First-principles data

With SevenNet-0 (machine-learned potential), we obtain for a neutral Si vacancy (site 2 of 5) in Si5GeN8 in Pm (28-atom cell, from the pure elements) a formation energy of 11.03 eV.